Simulation summary

gas-phase dissociative ionization e⁻ + MoOCl(OtBu) → MoO(OtBu)⁺ + Cl + 2 e⁻; ωB97M-V//ωB97X-D3(BJ) (remark: not checked against measurements); thermochemical threshold energy at 0 K 11.77 eV